Computed values

Compound  Space group  Case  Functional  Formation enthalpy [eV]
rock-salt scandium nitride  Fm-3m  neutral missing Sc atom, 32-site supercell, μ_N at the N-rich limit  DFT (r2SCAN)  5.7